* orthorhombic indium(I) iodide (InI) (space group #63), (001) facet, film thickness 9.3 Å: HSE06@PBE calculated direct band gap 2.332 eV
* monoclinic HfZrP₂Cl₂ (space group #6): HSE06@PBE calculated direct band gap 2.593 eV